First-principles data

| Compound | Symmetry | System | Method | Remark | Result |
|---|---|---|---|---|---|
| TiSb₂O₆F₂ | P3̄m1 | - | SevenNet-0+D3(BJ) (machine-learned potential) | doubtful: it relaxed to a cell whose proportions differ from the given one's by over 8% | lowest optical phonon at the zone centre (negative if imaginary) -93.76 cm⁻¹ |
| TiRu6Si5 | Cmmm | -1% uniaxial strain along [010] | PBEsol | - | volume 12.5 Å³ per atom |